Computed values

Q: What does r2SCAN with HSE06 band edges give for Mg on Lu's site in Lu2WO6 [P212121] (site 4a at 0.01 0.1 0.47, in the growth that favours it most)?
A: The formation energy (EF = Eg/2) is 0.72 eV.

Task: estimate the DFT-r2SCAN result for the Mn5 Sn7 (100) surface [I4mm] (terminated by half a plane of Sn, with half a plane of Mn and Mn beneath).
Answer: work function 4.33 eV

Q: What does DFT-r2SCAN give for the (101) surface of TaAs [I41md] (ending in half a plane of As over Ta and, on the other side, ending in half a plane of As over As and Ta)?
A: The mean specific surface energy is 2.21 J/m2 and the mean surface stress (fxx + fyy)/2 (tension positive) is 2.1 N/m.

Task: estimate the r2SCAN+rVV10 result for the Ba1 Cd1 Sb2 (101) surface [I4/mmm] (terminated by half a plane of Sb, with Sb and Cd beneath).
Answer: mean tensile surface stress (τ11 + τ22)/2 0.2 N/m

Task: estimate the r2SCAN with HSE06 band edges result for a Cu-site vacancy (V_Cu) in Cu2 Mg1 O4 [I41/a] (μi fixed by the host's decomposition phases) (remark: further charges may be stable).
Answer: formation energy (EF = Eg/2) 1.80 eV

Q: What does r2SCAN+rVV10 give for Ag1 Cl6 Sb1 [C2/m]?
A: The heat of formation is -0.87 eV per atom.

Task: estimate the r2SCAN with HSE06 band edges result for an O self-interstitial (O_i) in breyite (CaSiO3) [P-1] (at the chemical potential limit most favorable to the defect).
Answer: formation energy (EF = Eg/2) 2.20 eV

Task: estimate the DFT-r2SCAN result for the S4 Se4 Si1 V4 (110) surface [F-43m] (terminated by half a plane of Se2S2, with V, V2SiSe2S2, V and Se2S2 beneath, from the bulk band edges).
Answer: ionization energy 5.35 eV

Task: estimate the DFT-HSE06 result for the Ga–Ta complex (Ga_Hf–Ta_Hf) in Hf1 O4 Zr1 [Pc] (compositionally ordered alloy) (remark: some electrons of Ga_Hf–Ta_Hf(-4) may be the host's own; some electrons of Ga_Hf–Ta_Hf(-5) may be the host's own; Ga_Hf–Ta_Hf(-5) may not be converged; the host may rearrange around Ga_Hf–Ta_Hf(-5); the host may rearrange around Ga_Hf–Ta_Hf(-4)).
Answer: charge-state transition level (5-/4-) referenced to the VBM 5.47 eV and charge-state transition level (5-/4-) under the CBM 0.11 eV

Q: What does r2SCAN with HSE06 band edges give for a Mg-site vacancy (V_Mg) in Mg2 Mo3 O8 [P63mc] (2b position, (x, y, z) = (1/3, 2/3, 0), growth chemical potentials giving the defect its lowest E_form)?
A: The formation energy (charge -1, Fermi level at VBM) is 3.60 eV and the formation energy (charge -2, Fermi level at VBM) is 4.50 eV.

Task: estimate the r2SCAN with HSE06 band edges result for Mg replacing Na (Mg_Na) in Ruddlesden–Popper NaNdTiO4 [P4/nmm] (at the chemical potential limit most favorable to the defect) (remark: further charges may be stable; The perfect crystal gains by a distortion that a defect or a carrier set off in another calculation, so it is probably unstable at 0 K, and these numbers are for the undistorted form).
Answer: formation energy (charge +1, Fermi level at VBM) -2.74 eV

Q: What does DFT-HSE06 give for a random alloy of Mo0.381Cr0.619Si2 [P6222]?
A: The theoretical E_gap is 1.15 eV.